Calculated properties

r2SCAN predicts that Cd1 Mn1 O2 Se2 Sr2 (space group Cm, monoclinic) has a maximum phonon frequency at Γ (simulation cell) of 596.0 cm⁻¹ and a maximum local spin moment of 3.900 Bohr magnetons. PBEsol gives Li2ZnSiS4 (space group Pmn21) a frequency of the lowest Γ-point optical mode (negative values denote imaginary frequencies) of 72.10 cm⁻¹, a mean electronic dielectric constant ε_∞ of 4.780 and a mean long-wavelength refractive index of 2.186. r2SCAN gives Ga3 Ti4 (space group P6/mmm, hexagonal) a 300 K lattice-scattering resistivity in the basal plane of 24.51 μΩ-cm, a phonon-limited resistivity along the c axis at 300 K of 10.54 μΩ-cm, an electron-phonon coupling constant λ of 0.200 and an electron mean free path at 300 K of 11.40 nm. PBEsol gives H1 Li1 O3 Pr2 (space group Immm, orthorhombic) a mean density of states in a window of roughly ±0.2 eV centred on E_F of 2.098 states/eV per atom, a spin polarization near the Fermi level of 99.53 % and a maximum local spin moment of 1.830 Bohr magnetons. PET-MAD-S 1.6 (machine-learned potential) predicts that Br1 F4 Na5 (space group I4/m, tetragonal) has a cell volume per atom of 15 Å^3/atom. PBEsol gives Ga1 Ir1 S1 (space group Pmn2_1, orthorhombic) a cell volume per atom of 16 Å^3/atom. PBEsol predicts that Y3AlN (space group Pm-3m) (-1.6% biaxial strain in the (111) plane) has a 300 K lattice-scattering resistivity in the basal plane of 22.11 μΩ-cm, a phonon-limited resistivity along the c axis at 300 K of 22.62 μΩ-cm, an electron-phonon coupling constant λ of 0.206 and an electron mean free path at 300 K of 10.33 nm. r2SCAN+D4 gives F6 Rb3 Sb1 (space group R3, rhombohedral) an enthalpy of formation of -2.8 eV atom⁻¹.